DFT results

BaCa₂Ti₃O₉ (space group Cmmm, No. 65), cell parameters taken from BaSr₂Ti₃O₉
functional: DFT (PBE)
CBM effective mass: 0.60 mₑ